First-principles data

alpha-germanium, carbon on a lattice site next to a vacancy (C_Ge–V_Ge), experimental lattice constants, q = -2, C_3v point group by RPBE => C–Ge separation averaged over 3 neighbours of the defect's carbon atom (64-site supercell, single-k-point sampling) 1.984 angstrom